With PBE0, we obtain for Ba4Ti3SnO12 (R3m) (remark: doubtful: it includes the strain energy of another functional's geometry) a ΔE_mix vs. R3m BaTiO3 and R3m BaSnO3 of -3.000 meV atom⁻¹.